First-principles data

trigonal ScGe₂SbSe₅ (P3m1, No. 156), -2.25% biaxial strain in the (0001) plane, other dimensions held by rev-vdW-DF2 (remark: doubtful: the gap is so narrow that the bands may be inverted) => electron effective mass 0.55 m₀